Computed values

Crystal & Space group & System & Theory & Remark & E$_{vac}$ − E$_F$ [eV] \\
\hline
AlFe$_5$Mn$_2$(100) & I4/mmm & slab thickness = 3.9 Å & DFT-HSE06 & doubtful & 4.39 \\